Calculated properties

1. reaction MoO(Cp)* → MoO* + (Cp)* on Mo(321): RPBE//rev-vdW-DF2 ETS − EIS, with the adsorbed reactant as initial state 0.30 eV
2. dissociation of adsorbed CH3CO into adsorbed CH2CO and H on Ru(0001): rev-vdW-DF2 (remark: this method missed its lab check) ETS − EIS, with the adsorbed reactant as initial state 0.43 eV